Computed values

* interstitial H near the interface of SiO2 on relaxed Si0.25Ge0.75(001), Si0.25Ge0.75, 0.4 Å from interface 1, bonding to Si: 2 at charge +1, 1 at charge -1: TASK (remark: one site in one model; a metastable level in HSE06; the same calculation in HSE06 missed its lab check) transition level above valence band of Si0.25Ge0.75 (+1/0) 0.57 eV